DFT results

## rock-salt InN in Fm-3m, -1.5% biaxial strain in the (001) plane
LDA results
ΔE vs. the undeformed cell: 6.158 meV per atom
mean in-plane stress σ_∥ (positive = tensile): -5.351 GPa

## Cu5Ge2 in R-3m, -3.6% biaxial strain in the (0001) plane, other dimensions held
PET-MAD-S 1.6 (machine-learned potential) results
ΔE vs. the undeformed cell: 35.40 meV per atom
mean in-plane stress σ_∥ (positive = tensile): -13.04 GPa